DFT results

Compound & Space group & System & experiment & Functional & Remark & Result \\
\hline
HfCrP(101) & Pnma, no. 62 & - & - & r2SCAN & - & specific surface energy 2.15 J m⁻² \\
W$_{4}$MnSi$_{2}$ & I4/mcm, no. 140 & - & - & r2SCAN & - & calculated VBM–CBM gap 0.00 eV \\
Cu$_{3}$ScO$_{3}$ & P2/c, no. 13 & - & - & r2SCAN & - & calculated VBM–CBM gap 0.91 eV \\
ZrP2S6 & C2/m & - & - & r2SCAN+rVV10 & - & calculated VBM–CBM gap 1.07 eV \\
MnSeO4 & Cmcm & - & ordered moment = 4.76 μB (α, NiSO4 type, for Mn, 5 K, neutron diffraction) & r2SCAN+U+rVV10 & - & maximum magnetic moment on an individual atom 4.20 μB; net magnetization 0.00 T; energy by which FM order is favored over the best competing order -12.3 meV per magnetic atom \\
Bi4O5S & P21 & - & - & r2SCAN+rVV10 & - & formation energy per atom -1.15 eV/atom \\
Pt$_{2}$SnVSe$_{6}$ & Pnnm, no. 58 & - & - & r2SCAN+rVV10 & the magnetic order is undecided & maximum magnetic moment on an individual atom 2.08 μB; net magnetization 0.04 T; absolute spin polarisation at the Fermi level 28 %; energy by which FM order is favored over the best competing order -27 meV per magnetic atom \\
LiTiVC$_{14}$S$_{4}$ & P1, no. 1 & - & - & r2SCAN & the magnetic order is undecided & maximum magnetic moment on an individual atom 1.36 μB; net magnetization 0.00 T; absolute spin polarisation at the Fermi level 0.00 %; energy by which FM order is favored over the best competing order -1 meV per magnetic atom \\
Al2Ge2O7 & P-1 & - & - & r2SCAN & - & formation energy per atom -2.47 eV/atom \\
Co$_{3}$Sn$_{3}$As$_{4}$ & Pbca, no. 61 & - & - & r2SCAN+rVV10 & - & formation energy per atom -0.12 eV/atom \\
Bi$_{2}$SnO$_{4}$ & P1, no. 1 & - & - & r2SCAN+rVV10 & - & volume per atom 16.9 Å³ per atom \\
MnFeB & P6$_{3}$mc, no. 186 & - & - & PBEsol & - & net magnetic moment μ 0.00 μ_B/atom \\
Mn2Sc2O7 & Fd-3m & - & - & r2SCAN & - & B$_{0}$ 230 GPa \\
MgTi$_{3}$O$_{6}$ & R$\bar{3}$, no. 148 & - & - & r2SCAN & - & calculated smallest direct band-gap energy E$_{g}$,dir 0.32 eV \\
TlGaO3 & R-3 & - & - & r2SCAN & - & theoretical density 9.02 g/cc; E$_{hull}$ (compound itself excluded from the hull) 51 meV/atom; E$_{coh}$ per atom 4.07 eV/atom \\
HfMn$_{2}$C$_{2}$ & P$\bar{4}$2$_{1}$m, no. 113 & - & - & r2SCAN & - & theoretical density 9.13 g/cc; E$_{hull}$ (compound itself excluded from the hull) 36 meV/atom; E$_{coh}$ per atom 6.05 eV/atom \\
Be$_{6}$BO$_{6}$N & R3m, no. 160 & - & - & r2SCAN & - & calculated VBM–CBM gap 7.09 eV \\
Co$_{2}$NbSi & Cmcm, no. 63 & - & - & r2SCAN & - & net magnetic moment μ 0.00 μ_B/atom \\
FeIn2GaO6 & Pmma & - & - & r2SCAN+U+rVV10 & - & volume per atom 11.6 Å³ per atom \\
Mn$_{2}$Fe$_{5}$GaN$_{8}$ & I4/mmm, no. 139 & - & - & r2SCAN & - & theoretical density 6.29 g/cc; E$_{hull}$ (compound itself excluded from the hull) 222 meV/atom; E$_{coh}$ per atom 4.53 eV/atom; total density of states (TDOS) at E$_{F}$ 0.21 per eV per atom \\
PmP2O6Br & I4/mmm & - & - & r2SCAN+rVV10 & - & theoretical density 2.75 g/cc; E$_{hull}$ (compound itself excluded from the hull) 218 meV/atom \\
AlNb$_{2}$O$_{6}$ & P4$_{2}$/mnm, no. 136 & - & - & PBEsol & - & shear elastic modulus 116 GPa; Young's modulus of elasticity 299 GPa \\
Nb$_{2}$Fe & P4$_{2}$/mnm, no. 136 & double counting: fixed, bands: r2scan, kelvin: 600 & - & r2SCAN+DMFT at 600 K with a fixed double counting, paramagnetic & - & DMFT bandgap E$_{g}$ in the PM phase 0.0 eV; DFT+DMFT mass enhancement factor 1.50; electronic specific heat coefficient γ per formula unit from dynamical mean-field theory 10.4 mJ/(mol K²); maximum single-axis long-lived local moment of the paramagnetic phase from DMFT 0.90 μB; largest DMFT instantaneous on-site magnetic moment (z component) 2.00 μB \\
KFe$_{2}$Ge$_{3}$O$_{8}$(OH)$_{3}$ & P6$_{3}$/m, no. 176 & - & - & r2SCAN+U & - & theoretical density 4.67 g/cc; E$_{hull}$ (compound itself excluded from the hull) 45 meV/atom \\